First-principles data

monoclinic CaCePaO5F [Cm]
functional: r2SCAN meta-GGA
magnetic moment per atom: 0.0 μB/atom